PBEsol on HSE06 geometries run on AlN, C_Al center, charge 0, spin 1/2, about Cs symmetry, nucleus: Al with 4 N at 1.87 to 2.03 Å, 3.15 Å from the atom with the most spin (remark: the isotropic part lacks core polarization) finished: ²⁷Al isotropic hyperfine coupling constant = 96.3 MHz, b(²⁷Al) = (A∥ − A_iso)/2 = 4.77 MHz